DFT results

| Crystal | Space group | System | Functional | Result |
|---|---|---|---|---|
| Ti2O3(SO4) | Ibam | - | r2SCAN+rVV10 | formation energy from the elements -2.51 eV atom⁻¹ |
| Mn₄Ir₃Ga | I4̄m2, No. 119 | (116) slab | r2SCAN | surface energy 1.96 J m⁻² |